Computed values

aqueous cleavage of the Si-C bond of SiF3-CH2NH2 (a cluster model of a low-k film, as made or after a plasma) by HF2⁻, extra explicit waters: 3, etchant: 1 M, mechanism: associative
functional: ωB97M-V/SMD//B3LYP-D4
remark: this method missed its lab check
electronic energy of the first intermediate relative to the separated reactants (adduct): -136.8 kJ/mol
electronic energy of the second transition state relative to the separated reactants (Si-F forms): -113.1 kJ/mol
electronic energy of the second intermediate relative to the separated reactants (adduct): -166.9 kJ/mol
electronic energy of the third transition state relative to the separated reactants (Si-C breaks and 3 H transfers): -28.6 kJ/mol
electronic energy of the product complex relative to the separated reactants: -260.2 kJ/mol

aqueous-phase Si–N bond breaking by H3PO4 in silicon nitride modeled by the SiF3-NH2 cluster, extra explicit waters: 3, etchant: 1 M, mechanism: associative
functional: ωB97M-V/SMD//B3LYP-D4
remark: this method missed its lab check
electronic energy of the first intermediate relative to the separated reactants (adduct): -45.2 kJ/mol